{"formula": "hexagonal Pd2Ge", "case": "r2SCAN lattice parameters and atomic positions", "xc": "LAK", "(ρ₀λ)_a, constant mean free path [×10⁻¹⁶ Ω m²]": 19.5, "ρλ along the c axis at constant λ [×10⁻¹⁶ Ω m²]": 13.6, "ρ×λ figure of merit (constant mean free path, from the isotropic average of the conductivity tensor) [×10⁻¹⁶ Ω m²]": 17.0}
{"formula": "CsCl-type RuGa", "xc": "HSE", "remark": "not checked against measurements; this method has a lower state, which isn't used", "ρ₀λ figure of merit in the constant-mean-free-path approximation [×10⁻¹⁶ Ω m²]": 6.19}
{"formula": "Nb3Be2", "sg": "P4/mbm", "xc": "TASK", "remark": "not checked against measurements", "(ρ₀λ)_a, constant mean free path [×10⁻¹⁶ Ω m²]": 10.8, "ρλ along the c axis at constant λ [×10⁻¹⁶ Ω m²]": 7.56, "direction-averaged ρ₀λ product (constant mean free path approximation) [×10⁻¹⁶ Ω m²]": 9.44}
{"formula": "ditungsten nitride", "sg": "I4_1/amd, tetragonal", "xc": "RPBE", "remark": "not checked against measurements; the phonons aren't converged; the lattice has imaginary phonons at 295 K in one or more functionals", "(ρ₀λ)_a, constant mean free path [×10⁻¹⁶ Ω m²]": 7.99, "ρλ along the c axis at constant λ [×10⁻¹⁶ Ω m²]": 9.79, "direction-averaged ρ₀λ product (constant mean free path approximation) [×10⁻¹⁶ Ω m²]": 8.52}
{"formula": "LiAg2Al", "sg": "Fm-3m", "case": "r2SCAN structure", "xc": "GGA-PBEsol", "ρ₀λ figure of merit in the constant-mean-free-path approximation [×10⁻¹⁶ Ω m²]": 8.76}
{"formula": "CaCu2Sn2", "sg": "C2/m", "case": "r2SCAN structure, axes b < c < a", "xc": "r²SCAN", "ρ×λ figure of merit (constant mean free path, from the isotropic average of the conductivity tensor) [×10⁻¹⁶ Ω m²]": 15.0}
{"formula": "ScRh3", "sg": "Pm-3m", "xc": "HSE", "remark": "not checked against measurements", "ρ₀λ figure of merit in the constant-mean-free-path approximation [×10⁻¹⁶ Ω m²]": 7.82}
{"formula": "Li2RhGa", "sg": "F-43m, cubic", "xc": "LAK", "remark": "not checked against measurements", "ρ₀λ figure of merit in the constant-mean-free-path approximation [×10⁻¹⁶ Ω m²]": 9.43}
{"formula": "Sc4Ir7Si6", "sg": "Im-3m", "case": "r2SCAN structure", "xc": "HSE", "ρ₀λ figure of merit in the constant-mean-free-path approximation [×10⁻¹⁶ Ω m²]": 25.4}
{"formula": "Ca2Pd2In", "sg": "C2/c, monoclinic", "case": "structure optimized with r2SCAN, axes chosen so that a > c > b", "xc": "HSE", "ρ×λ figure of merit (constant mean free path, from the isotropic average of the conductivity tensor) [×10⁻¹⁶ Ω m²]": 31.7}
{"formula": "Hf2PdSb3", "sg": "P-4m2, tetragonal", "case": "r2SCAN lattice parameters and atomic positions", "xc": "r2SCAN with spin–orbit coupling", "(ρ₀λ)_a, constant mean free path [×10⁻¹⁶ Ω m²]": 16.1, "ρλ along the c axis at constant λ [×10⁻¹⁶ Ω m²]": 58.8, "ρ×λ figure of merit (constant mean free path, from the isotropic average of the conductivity tensor) [×10⁻¹⁶ Ω m²]": 21.3}
{"formula": "BaPd2P2", "sg": "P4/mmm, tetragonal", "case": "r2SCAN lattice parameters and atomic positions", "xc": "LAK", "(ρ₀λ)_a, constant mean free path [×10⁻¹⁶ Ω m²]": 18.5, "ρλ along the c axis at constant λ [×10⁻¹⁶ Ω m²]": 39.2, "ρ×λ figure of merit (constant mean free path, from the isotropic average of the conductivity tensor) [×10⁻¹⁶ Ω m²]": 22.4}
{"formula": "Ca2Au2Pb", "sg": "P4/mbm, tetragonal", "case": "r2SCAN lattice parameters and atomic positions", "xc": "HSE", "(ρ₀λ)_a, constant mean free path [×10⁻¹⁶ Ω m²]": 19.6, "ρλ along the c axis at constant λ [×10⁻¹⁶ Ω m²]": 11.8, "ρ×λ figure of merit (constant mean free path, from the isotropic average of the conductivity tensor) [×10⁻¹⁶ Ω m²]": 16.1}
{"formula": "Sc5Re2C7", "sg": "Cmmm", "case": "r2SCAN structure, axes c < a < b", "xc": "r2SCAN with spin–orbit coupling", "(ρ₀λ)_a, constant mean free path [×10⁻¹⁶ Ω m²]": 17.0, "ρ₀λ product along b (constant mean free path approximation) [×10⁻¹⁶ Ω m²]": 149, "ρλ along the c axis at constant λ [×10⁻¹⁶ Ω m²]": 25.5, "ρ×λ figure of merit (constant mean free path, from the isotropic average of the conductivity tensor) [×10⁻¹⁶ Ω m²]": 28.6}
{"formula": "Zr5Ir3", "sg": "P6_3/mcm, hexagonal", "case": "r2SCAN lattice parameters and atomic positions", "xc": "r2SCAN with spin–orbit coupling", "(ρ₀λ)_a, constant mean free path [×10⁻¹⁶ Ω m²]": 40.2, "ρλ along the c axis at constant λ [×10⁻¹⁶ Ω m²]": 12.9, "ρ×λ figure of merit (constant mean free path, from the isotropic average of the conductivity tensor) [×10⁻¹⁶ Ω m²]": 23.5}
{"formula": "Pd5ZnP", "sg": "P4/mmm, tetragonal", "xc": "r²SCAN", "remark": "not checked against measurements", "(ρ₀λ)_a, constant mean free path [×10⁻¹⁶ Ω m²]": 17.4, "ρλ along the c axis at constant λ [×10⁻¹⁶ Ω m²]": 12.2, "direction-averaged ρ₀λ product (constant mean free path approximation) [×10⁻¹⁶ Ω m²]": 15.2}
{"formula": "LuPd2Si2", "sg": "I4/mmm, tetragonal", "xc": "GGA-PBEsol", "remark": "not checked against measurements", "(ρ₀λ)_a, constant mean free path [×10⁻¹⁶ Ω m²]": 14.0, "ρλ along the c axis at constant λ [×10⁻¹⁶ Ω m²]": 7.34, "direction-averaged ρ₀λ product (constant mean free path approximation) [×10⁻¹⁶ Ω m²]": 10.8}
{"formula": "La2Ni2In", "sg": "Pbam", "case": "r2SCAN structure, axes c < a < b", "xc": "r2SCAN with spin–orbit coupling", "(ρ₀λ)_a, constant mean free path [×10⁻¹⁶ Ω m²]": 34.2, "ρ₀λ product along b (constant mean free path approximation) [×10⁻¹⁶ Ω m²]": 25.5, "ρλ along the c axis at constant λ [×10⁻¹⁶ Ω m²]": 14.8, "ρ×λ figure of merit (constant mean free path, from the isotropic average of the conductivity tensor) [×10⁻¹⁶ Ω m²]": 22.1}
{"formula": "CoSn-type RhPb", "xc": "HSE", "remark": "not checked against measurements; the lattice has imaginary phonons at 295 K in one or more functionals", "(ρ₀λ)_a, constant mean free path [×10⁻¹⁶ Ω m²]": 52.9, "ρλ along the c axis at constant λ [×10⁻¹⁶ Ω m²]": 6.75, "direction-averaged ρ₀λ product (constant mean free path approximation) [×10⁻¹⁶ Ω m²]": 16.1}
{"formula": "Ta3Be2", "sg": "P4/mbm, tetragonal", "xc": "LAK", "remark": "not checked against measurements", "(ρ₀λ)_a, constant mean free path [×10⁻¹⁶ Ω m²]": 12.0, "ρλ along the c axis at constant λ [×10⁻¹⁶ Ω m²]": 6.66, "direction-averaged ρ₀λ product (constant mean free path approximation) [×10⁻¹⁶ Ω m²]": 9.48}
{"formula": "B19 MoIr", "sg": "Pmma", "case": "r2SCAN structure, axes b < a < c", "xc": "r²SCAN", "(ρ₀λ)_a, constant mean free path [×10⁻¹⁶ Ω m²]": 6.41, "ρ₀λ product along b (constant mean free path approximation) [×10⁻¹⁶ Ω m²]": 6.12, "ρλ along the c axis at constant λ [×10⁻¹⁶ Ω m²]": 8.36, "ρ×λ figure of merit (constant mean free path, from the isotropic average of the conductivity tensor) [×10⁻¹⁶ Ω m²]": 6.84}
{"formula": "BaPt2Cd4", "sg": "P42/mnm", "case": "r2SCAN structure", "xc": "GGA-PBEsol", "(ρ₀λ)_a, constant mean free path [×10⁻¹⁶ Ω m²]": 20.5, "ρλ along the c axis at constant λ [×10⁻¹⁶ Ω m²]": 13.2, "ρ×λ figure of merit (constant mean free path, from the isotropic average of the conductivity tensor) [×10⁻¹⁶ Ω m²]": 17.3}
{"formula": "CaIn", "sg": "I4/mmm, tetragonal", "case": "r2SCAN lattice parameters and atomic positions", "xc": "GGA-PBEsol", "(ρ₀λ)_a, constant mean free path [×10⁻¹⁶ Ω m²]": 34.8, "ρλ along the c axis at constant λ [×10⁻¹⁶ Ω m²]": 11.1, "ρ×λ figure of merit (constant mean free path, from the isotropic average of the conductivity tensor) [×10⁻¹⁶ Ω m²]": 20.3}
{"formula": "Li2AgIn", "sg": "F-43m, cubic", "case": "r2SCAN lattice parameters and atomic positions", "xc": "GGA-PBEsol", "ρ₀λ figure of merit in the constant-mean-free-path approximation [×10⁻¹⁶ Ω m²]": 9.80}